DFT results

We ran LAK on r2SCAN geometries on a Zn atom (bonded to 3 O; to 4 O without the defect; 3.34 Å from the defect) at an O vacancy (charge +2; the missing O was bonded to 4 Zn; nearest metals Zn at 2.0 Å, Zn at 2.4 Å, Zn at 2.8 Å, Zn at 2.8 Å and Zn at 3.1 Å) in a-In-Zn-O (cation ratio In:Zn = 1:2) (remark: such values missed their lab check; a learned potential made the glass; includes a lasting rearrangement of the glass) and found that its quadrupole coupling C_Q of ⁶⁷Zn is 55.6 MHz.

When the adsorbed product of the step O-H* + O-Hf(C5H5)(NMe2)2* → (O)2Hf(C5H5)(NMe2)* + HNMe2 (earlier: HfCp(NMe2)3 binds at O-H and loses NMe2 as HNMe2) on OH-terminated amorphous HfO2 (6.7 OH nm⁻²) (areal coverage of 0.84 per square nanometer) is calculated with r2SCAN on r2SCAN+rVV10 geometries (remark: one small patch, and a learned potential made the glass; the product may have lower forms), the shift of the vacuum level by the adsorbate (relative to the adsorbate-free surface) is 0.08 eV.

When one impact of a neutral 35 eV Ar atom on reconstructed β-Si3N4(0001) surface, free of adsorbates (normal incidence, impact parameters 1.78 Å to N (0.8 Å deep) and 0.46 Å to Si (1.9 Å deep), slab at 0 K, depth measured from the topmost host atom, positive inward) is calculated with r2SCAN molecular dynamics (remark: one trajectory, not a mean), the kinetic energy of the slab (at 34.5 fs) is 15.60 eV, the kinetic energy of the slab (at 51.3 fs) is 8.52 eV, the kinetic energy of the slab (at 68.5 fs) is 9.19 eV, the kinetic energy of the slab (at 84.7 fs) is 7.21 eV, the kinetic energy of the slab (at 115 fs) is 9.74 eV and the kinetic energy of the slab (at 130.1 fs) is 10.47 eV.

When slip along [0001] on the (11-20) plane of SnCo (space group P6/mmm) (interlayer distance across the slip plane: 1.31 Å) is calculated with r2SCAN (remark: not checked against measurements; an electronic state is unsure; a lower, probably false magnetic state was set aside), the unstable stacking fault energy (relaxed only along the normal) is 2312 mJ/m² and the fraction of the slip at the energy's maximum (relaxed only along the normal) is 0.5.

When O-vacancy defect in a-In-Ga-Zn-O of metal composition In:Ga:Zn = 3:2:1 (atomic) (sample average) is calculated with HISS (remark: a learned potential made the glass; not checked against measurements), the transition level below conduction band (+2/0, between each charge's most stable site) is 0.03 eV.

We ran PBE0-D3(BJ)/SMD//B3LYP-D4 on the aqueous cleavage of the Si-N bond of SiCl(OH)2-NHSiH3 (a cluster model of nitride with leftover Cl) by HF with H3PO4 (3 extra explicit H2O, [preassociated etchant] = 1 M, associative alternative to the lowest-energy path found) (remark: this method missed its lab check; ωB97M-V's Si-N barriers are far below those from measured etch rates) and found that its Gibbs energy barrier at 25 °C (largest rise from the reactants or any minimum reached first) is 51.2 kJ/mol.

When Si2H6(ads) → SiH3SiH2(ads) + H(ads) over EtCp-precovered (1.9 per nm²) Ni/Si-terminated NiSi(111) (supercell area of 1.54 nm²) is calculated with r2SCAN+rVV10//rev-vdW-DF2 (remark: the same calculation in rev-vdW-DF2 missed its lab check on clean surfaces' barriers; the top lies below the separated reactants or products), the activation barrier from the adsorbed reactant is -0.07 eV and the reverse activation barrier from the separately adsorbed products is 1.41 eV.

We ran r2SCAN molecular dynamics on one impact of a neutral 25 eV Ar atom on bare amorphous Al2O3 (incident along the normal, on a line that passes 0.79 Å from O 0.6 Å below the top and 0.88 Å from Al 1.2 Å below the top, slab at 0 K, depths below the host's highest atom, negative above it) (remark: one trajectory, not a mean; a learned potential made the glass) and found that its kinetic energy of the slab (at 209 fs) is 7.80 eV.